DFT results

formula & space group & theory & result \\
\hline
Sc$_{2}$CS & R$\bar{3}$m & DFT-PBEsol & density of states within about 0.4 eV of the Fermi level 0.102 states/eV per atom \\
RuB & I41md & DFT-r2SCAN & formation energy -0.3 eV per atom \\